DFT results

compound & symmetry & case & method & remark & result \\
\hline
MgSnAs2 & R3m & - & PBEsol & doubtful & average DOS within approximately ±0.2 eV of the Fermi level 0.074 states/eV per atom \\
ZrMoS4 & P2/m & - & rVV10 & - & average DOS within approximately ±0.2 eV of the Fermi level 0.587 states/eV per atom; near-EF spin polarization 8.69 %; highest spin magnetic moment among all atomic sites 0.470 Bohr magnetons \\
NaTiNBr & R3m, no. 160 & - & AM05 & doubtful & average DOS within approximately ±0.2 eV of the Fermi level 0.375 states/eV per atom; near-EF spin polarization 46.58 % \\
FeCoPdNi & Pmmm, no. 47 & uniaxially strained by +3% along [010] & r2SCAN & - & average DOS within approximately ±0.2 eV of the Fermi level 0.459 states/eV per atom; mean Fermi velocity ⟨vF⟩ 4.747 10⁵ m/s; near-EF spin polarization -39.15 %; highest spin magnetic moment among all atomic sites 3.125 Bohr magnetons \\
WTiSi2 & Imm2, no. 44 & uniaxially strained by +1% along [001] & PBEsol & - & average DOS within approximately ±0.2 eV of the Fermi level 0.374 states/eV per atom; mean Fermi velocity ⟨vF⟩ 4.978 10⁵ m/s; energy relative to the unstrained structure 0.726 meV/atom; stress along the uniaxial loading direction (positive for tension) 1.694 GPa \\
Pb3C2Ge & I-4m2, no. 119 & - & LDA & - & average DOS within approximately ±0.2 eV of the Fermi level 0.181 states/eV per atom \\
WReO6 & P4/mmm, no. 123 & +1.5% (110) biaxial strain & PBEsol & - & average DOS within approximately ±0.2 eV of the Fermi level 0.176 states/eV per atom \\
MnFeIrNi5 & Pmm2 & - & PBEsol & - & average DOS within approximately ±0.2 eV of the Fermi level 1.044 states/eV per atom; near-EF spin polarization 7.01 %; highest spin magnetic moment among all atomic sites 2.942 Bohr magnetons \\
Hf5C2N3 & R-3m, no. 166 & -4.5% (0001) biaxial strain & r2SCAN & - & average DOS within approximately ±0.2 eV of the Fermi level 0.222 states/eV per atom \\
Cd3PSb & Cmme, no. 67 & - & PBE & - & average DOS within approximately ±0.2 eV of the Fermi level 0.288 states/eV per atom \\
TaMoTe4 & - & nanosheet & rev-vdW-DF2 & - & average DOS within approximately ±0.2 eV of the Fermi level 0.401 states/eV per atom \\
IrWO5 & Amm2, no. 38 & - & rSCAN & - & average DOS within approximately ±0.2 eV of the Fermi level 0.237 states/eV per atom \\
ReFePdNi5 & P4/mmm, no. 123 & - & r2SCAN+rVV10 & - & average DOS within approximately ±0.2 eV of the Fermi level 0.901 states/eV per atom; near-EF spin polarization -11.43 %; highest spin magnetic moment among all atomic sites 3.339 Bohr magnetons \\
SrCaRu2O6 & P4/mmm, no. 123 & under 12 GPa pressure & PBE & doubtful & average DOS within approximately ±0.2 eV of the Fermi level 0.461 states/eV per atom; highest spin magnetic moment among all atomic sites 1.124 Bohr magnetons \\
IrCoAl2 & P4/mmm, no. 123 & uniaxially strained by +2.4% along [100] & r2SCAN & - & average DOS within approximately ±0.2 eV of the Fermi level 0.197 states/eV per atom; mean Fermi velocity ⟨vF⟩ 6.887 10⁵ m/s; near-EF spin polarization 35.52 %; highest spin magnetic moment among all atomic sites 0.632 Bohr magnetons \\
NbS2 & P63/mmc & on the lattice of NbSe2 & LDA & - & average DOS within approximately ±0.2 eV of the Fermi level 1.048 states/eV per atom \\